Computed values

r2SCAN predicts that Al10Ru2Yb [No. 63] has a free-carrier plasma frequency of 2.27 eV, a vF,rms of 2.88 ×10⁵ m/s, an electrical resistivity times electron MFP of 30.0 ×10⁻¹⁶ Ω m², a smallest principal plasma frequency of 1.98 eV, a largest principal plasma frequency of 2.46 eV and a ρλ product along the best axis of 25.7 ×10⁻¹⁶ Ω m².
r²SCAN+U gives NiO4SnZn [No. 74] a size of the spin moment per nickel atom with spin-orbit interaction included of 1.69 μ_B.
r²SCAN+rVV10 shifted to the HSE06 gap predicts that BaAuSbSe3 [P21/m] has a static index of refraction (electronic only) of 3.25, an ε∞ of 10.6, a real part of the complex refractive index at 589 nm of 3.85, a Δn(λ → ∞) of 0.194, a birefringence value (Δn) at λ = 589 nm of 0.177 and an optical absorption edge at 1 μm⁻¹ (direct transitions only) of 1.14 eV.
r²SCAN+rVV10 shifted to the HSE06 gap gives RbLaSiS4 [Pnma] a static index of refraction (electronic only) of 2.16, an ε∞ of 4.66, a real part of the complex refractive index at 589 nm of 2.24, a Δn(λ → ∞) of 0.061, a birefringence value (Δn) at λ = 589 nm of 0.076 and an Abbe number (νd) of 19.